DFT results

## monoclinic BiScO3 (bismuth scandate) (space group C2/c)
r²SCAN results
static relative permittivity: 36

## orthorhombic Pb2PtSn3O12 (space group Cmmm)
r2SCAN+rVV10 results
bulk modulus K: 196 GPa